BaSi4O9 [P321] / HSE06 / computed least direct gap: 6.47 eV / density: 3.97 g/cm³ / energy above competing phases: 49 meV/atom